Simulation summary

When BaSrZrTiO6 (Pmm2) (-2.4% uniaxial strain along [001]) is calculated with PET-OMAD-S+D3(BJ) (machine-learned potential), the V/N is 12.8 Å^3/atom. We ran GGA-PBE on a 2D sheet of SnPtSe$_{4}$ and found that its CBM depth below vacuum is 4.58 eV. We ran r2SCAN+D3(BJ) on InGa$_{3}$Te$_{4}$ (P3m1) and found that its m$_{e}$* is 0.30 m₀. Experimentally, ZnS (F-43m) has a band gap of 3.6 eV (sphalerite, at Γ). When zinc-blende ZnS (F-43m) is calculated with GGA-PBE, the theoretical minimum vertical band gap is 2.015 eV.